Task: estimate the GGA-PBE result for CdCu₂HfO₄ (P3̄m1).
Answer: D(E) averaged from about 0.2 eV below to about 0.2 eV above EF 0.441 states/eV per atom, spin polarisation of the electronic states near the Fermi level 9.37 % and maximum spin magnetic moment on a single atom 0.093 μB